First-principles data

Compound & Space group & System & Functional & Remark & Result \\
\hline
the 180° domain wall on (10-10) in wurtzite Al0.926Zn0.037Hf0.037N & - & the zigzag inversion boundary IDB*, one random arrangement of 216 sites & HSE06 on r2SCAN+rVV10 geometries & not checked against measurements & wall energy 224 mJ/m²; mean barrier for the wall to move one step, held flat 483 mJ/m² \\
a-In–Ga–Zn–O with cation ratio In:Ga:Zn = 1:3:6 & - & O atom (neighbours Ga at 1.80 Å (which has 4 O), Zn at 1.90 Å (4 O), Zn at 2.13 Å (5 O)), defect-free quenched configuration #2, spectral broadening 1 eV, measured ZnO peak used as the energy calibration standard & r2SCAN with a full core hole & such values missed their lab check; a learned potential made the glass & onset of the O K-edge absorption (where the cross-section reaches 0.25 Mb) 531.71 eV; centroid of the O K-edge absorption (over 528 to 548 eV) 538.55 eV; peak energy of the O K-edge absorption (1st of 3 peaks) 535.2 eV; peak energy of the O K-edge absorption (2nd of 3 peaks) 537.6 eV; peak energy of the O K-edge absorption (3rd of 3 peaks) 545.6 eV \\
amorphous HfO2 with 6.7 OH per nm² & - & inhibitor layer of acetic acid (bound by AcOH + OH* → C2H3O2* + H2O), 1.19 nm² cell & rev-vdW-DF2//r2SCAN+rVV10 & r2SCAN+rVV10 missed its lab check on layers' densities and losses; one patch of a glass that a learned potential made & reaction energy per added molecule (from 0 to 0.8 per nm²) -0.39 eV; reaction energy per added molecule (from 0.8 to 1.7 per nm²) -0.53 eV; reaction energy per added molecule (from 1.7 to 2.5 per nm²) -0.48 eV; reaction energy per added molecule (from 2.5 to 3.3 per nm²) -0.41 eV; reaction energy per added molecule (from 3.3 to 4.2 per nm²) -0.66 eV; reaction energy per added molecule (from 4.2 to 5 per nm²) 0.07 eV \\
magnesium oxide MgO & Fm$\bar{3}$m & chromium on the magnesium site, q = +1, S = 3/2, without phonon–carrier scattering, n$_{def}$ = 1×10²⁰ cm⁻³ & HSE06 (partly with r2SCAN force constants) + T-matrix and Boltzmann transport & the same calculation in r2SCAN missed its lab check on dopants that give free carriers; the defect's scattering is probably a little low; leaves out scattering by the defect's spin or reorientation & lattice thermal conductivity at 300 K (with only the defect's force-constant change) 51.3 W/(m K) \\
t-ZrO$_{2}$ (110) slab in vacuum (P42/nmc, 6 cation layers) & - & indexing cell 3.6 Å × 3.6 Å × 5.2 Å, H$_{2}$O uptake of 1 per 26 Å² per side & r2SCAN on r2SCAN+rVV10 geometries & not checked against measurements; it may have no barrier to the lower form; only metastable & energy relative to the bulk monoclinic (P21/c) phase and free H2O at 0 K 296.4 meV per cation \\
α-Al$_{2}$O$_{3}$ & - & ruthenium on the aluminum site, net magnetization 2 μB (q = -3), 1 μB (q = -4), metastable geometry for q = -3 & DD-r2SCAN & one charge is never the lowest (negative U); an unsure charge correction & transition level above valence band (-3/-4) 9.30 eV; transition level below conduction band (-3/-4) 0.85 eV \\
rock-salt ScAs & Fm$\bar{3}$m & r2SCAN-relaxed structure & hybrid DFT (HSE06) & - & mean Fermi velocity 7.85 ×10⁵ m/s \\
TiN(111) surface with a full O monolayer at bulk-continuation N sites, one in three O present as O-H & - & reaction O-H* + MoOCl4 → O-MoOCl3* + HCl, 10 Pa gas pressure, 0.93 nm² cell & transition-state theory on rev-vdW-DF2//r2SCAN+rVV10 & this method missed its lab check on sticking probabilities; a lower path may exist; includes a rearrangement of the surface; with estimated vibrations & Arrhenius activation energy of the reaction from the adsorbed state (250 °C) 0.51 eV; log10 of the rate constant of the reaction from the adsorbed state in s⁻¹ (250 °C) 9.0 \\
the gas-phase silylation Si(CH3)4 + Si2H6 → CH3Si(CH3)2SiH3 + SiH3CH3 & - & - & ωB97X-D3(BJ) & - & Si-C distance (reacting bond in the first reactant) 1.88 Å; Si-C Mayer bond order (reacting bond in the first reactant) 1.12; Hirshfeld charge on the Si in the first reactant 0.39 e; Si-Si distance (reacting bond in the second reactant) 2.33 Å; Si-Si Mayer bond order (reacting bond in the second reactant) 0.95; Hirshfeld charge on the Si at the reaction site in the second reactant 0.2 e \\
otherwise H-covered Ge(110) & - & reaction GeH3* → GeH* + H2(g) (elimination from an adsorbed fragment; the group's H leaves with one of its own H atoms) at two bonded surface atoms (Ge-GeH3 and Ge-H), 1.36 nm² cell & HSE06-D3(BJ)//r2SCAN+rVV10 & not checked against measurements; the surface rearranged as it relaxed & reaction energy (to the separated products) 1.55 eV; reaction energy (to the adsorbed products, before desorption) 1.39 eV; desorption energy of the gaseous product 0.16 eV \\
underdense amorphous InGaZnO$_{4}$ of density 5.53 g/cm³ & - & O atom (bonded to 1 In and 2 Ga; 2.81 Å from the defect) at an O vacancy holding one H (charge +1; as H on metal; the missing O was bonded to 1 In, 1 Ga and 1 Zn; nearest metals Ga at 1.7 Å, Zn at 2.0 Å, In at 2.3 Å, Ga at 2.8 Å and Ga at 3.3 Å) & HSE06 on r2SCAN geometries & such values missed their lab check; a learned potential made the glass; includes a lasting rearrangement of the glass & quadrupole coupling C_Q of ¹⁷O 6.50 MHz \\
H$_{2}$S adsorption complex on Si$_{0.5}$Ge$_{0.5}$(100)-(2x1) at an chlorine coverage of one atom per dimer atom & - & coverage 0.82 × 10¹⁴ cm⁻², molecular state & r2SCAN+rVV10 & one random arrangement of the alloy & shortest nonbonded distance from adsorbate S to surface Cl 3.70 Å; largest change in S-H bond length on adsorption 0.001 Å \\
gas-phase dissociative electron attachment e⁻ + BH3(NHMe2) → BH2(NHMe2) + H⁻ & - & - & ωB97M-V//ωB97X-D3(BJ) & not checked against measurements & thermochemical threshold energy at 0 K 3.61 eV \\
PbF$_{2}$ (β polymorph), (111) surface & - & reaction Pb* + 2 F* + 2 Hhfac(g) → Pb vacancy + Pb(hfac)2(g) + 2 HF(g) at a top Pb atom (originally bonded to 7 F), in-plane supercell area: 1.35 nm2 & ωB97M-V//r2SCAN+rVV10 & r2SCAN+rVV10 missed its lab check on which materials etch; the vacancy's form may be peculiar to r2SCAN+rVV10 & overall reaction energy per atom removed 2.01 eV \\
SiH$_{4}$* on Co/Si-terminated CoSi(100) & - & - & rev-vdW-DF2 & - & shortest bond from adsorbate Si to surface Co 2.22 Å; shortest bond from adsorbate Si to surface Si 2.54 Å; shortest bond from adsorbate H to surface Co 1.53 Å; shortest bond from adsorbate H to surface Si 1.77 Å; longest Si-H bond length within the adsorbate 1.79 Å \\
reaction Ir(C2H4)2(Cp)* + H* → Ir(C2H4)2* + CpH* on Si-terminated IrSi(011) (axes b < a < c) & - & - & optB88-vdW//rev-vdW-DF2 & the same calculation in rev-vdW-DF2 missed its lab check; an adsorbed state has a lower form, perhaps behind a barrier; the path may rise further; only an estimate, as no saddle converged & activation barrier from the separately adsorbed reactants 1.09 eV \\